Computed values

Ag3Al [R-3m], (11-20) slab, 7.2 Å film by DFT-LDA (remark: doubtful: it includes the strain energy of another functional's geometry) => E_surf 1.2 J/m²